Formula & Symmetry & Theory & Largest spin moment on one atom [μB] \\
\hline
IrRb$_{2}$F$_{6}$ & P-3m1 & DFT-r2SCAN & 0.523 \\